Computed values

- tetragonal Mn₄FeNi₅ (P4/mmm), (101) surface, thickness t = 10.7 Å: DFT-HSE06 workfunction 3.7 eV
- orthorhombic RuNiAl₁₂ (Amm2), neutral interstitial Ni, 28-atom supercell, referenced to the pure elements: DFT-r2SCAN E_form -0.8 eV
- V2Ga, (110) film, about 11 Å thick, with Sn for the outermost Ga: DFT-PBEsol mean nearest-neighbour distance 2.502 Å, geometric thickness (center to center of the outermost atoms) 9.963 Å, shortest interatomic distance between a substituted site and the remainder of the film 2.730 Å
- orthorhombic Zr₃GaN (Cmcm), C substituting for N, 1 out of 6: DFT-r2SCAN substitutional energy 1.9 eV
- orthorhombic LaCo₂AsN (Cmcm): DFT-r2SCAN (remark: doubtful) volume 15 Å^3/atom
- Co2Ge (P4/nmm), (001) surface, 17.5 Å film: rev-vdW-DF2 N(E) within ~0.2 eV of E_F 1.176 states/eV per atom, DOS spin polarization near E_F -66.17 %, largest atomic spin magnetic moment 1.223 μ_B
- tetragonal Sr₅CaZn₄ (P4/mmm), (110) surface, thickness t = 10.9 Å: MS-PBEl N(E) within ~0.2 eV of E_F 0.990 states/eV per atom
- cubic In₃Sn (Pm3̄m), neutral C interstitial defect, 32-atom simulation cell, In-rich chemical potentials: DFT-r2SCAN (remark: doubtful) E_form 2.5 eV
- 1T-SiTe2 (P-3m1), Re substituting for Si, 1 in 9: PET-OMAD-S (machine-learned potential) (remark: doubtful: it includes the strain energy of another functional's geometry) substitutional energy 0.6 eV
- Ru₂PtGa₃, (010)-cut slab, approximately 13 Å thick, {110} in cubic notation, with iridium replacing the outermost ruthenium: DFT (LDA) N(E) within ~0.2 eV of E_F 0.270 states/eV per atom
- monoclinic Hf₂Ti₂N₃ (C2/m), (001) surface, thickness t = 10.1 Å: DFT-PBEsol computed energy gap 0.0 eV
- orthorhombic GeSi₄O₁₀ (F222), neutral vacant Si site, periodic cell with 30 atoms: DFT-HSE06 average outward displacement of the defect's nearest neighbors -0.291 Å, largest displacement magnitude among host-lattice atoms 1.140 Å